With MACE-MPA-0 (machine-learned potential), we obtain for Ag4Zn2Si2SeSTe6 (P1) a ΔE$_{f}$ of -0.24 eV per atom.
With mBEEF, we obtain for Bi$_{5}$As$_{4}$Te (Immm, orthorhombic) (at 3 GPa) a density of states within about 0.2 eV of the Fermi energy of 0.341 states/eV per atom.
With EAM (force field), we obtain for Ti3Pt2Cu2Al (Pmm2) (remark: without LO-TO splitting) a highest Γ-point phonon frequency of 282 cm-1.
With rev-vdW-DF2, we obtain for Mn$_{3}$Co$_{4}$Pt (P$\bar{4}$m2, tetragonal) (remark: doubtful: it includes the strain energy of another functional's geometry) a ΔE$_{f}$ of 0.04 eV per atom.
Calculations on Re$_{2}$GaC (C2/m, monoclinic) with r²SCAN yield a smallest separation between any rhenium atom and another atom of 2.123 Å.
Calculations on Hf5Te4 (I4/m) (+4.5% shear strain between [001] and [100]) with LDA yield a density of states within about 0.2 eV of the Fermi energy of 0.559 states/eV per atom.
Calculations on Cr$_{3}$Fe$_{3}$Ge$_{2}$ (R32, rhombohedral) with PET-OMat-S (machine-learned potential) yield a lowest optical phonon frequency at Γ (imaginary shown as negative) of 114.2 cm-1.
With HSE06+D3, we obtain for Te2I (C2/m) (+2.25% shear strain between [001] and [010]) an average nearest-neighbor distance of 2.922 Å, a shortest Te–neighbor distance in the first coordination shell of 2.806 Å and a longest center-to-vertex distance in the Te coordination polyhedron of 3.080 Å.